| compound | theory | remark | thermodynamic threshold energy at 0 K [eV] |
|---|---|---|---|
| dissociative electron ionisation of an isolated PCl$_2$ molecule into PCl⁺, atomic chlorine and 2 outgoing electrons | CCSD(T)//ωB97X-D3(BJ) | not checked against measurements | 12.40 |